compound	symmetry	system	theory	quadrupolar coupling constant CQ of ¹¹⁵In [MHz]	spin density integrated over the atom's Voronoi cell [electrons]
InGaZnO4	P2/m, No. 10	Os at the Ga position (OsGa), Ga and Zn ordered in rows, charge +2, spin 1/2, about Cs symmetry, nucleus: In with 6 O at 2.15 to 2.28 Å, 3.72 Å from the atom with the most spin	r2SCAN on HSE06 geometries	192	0.000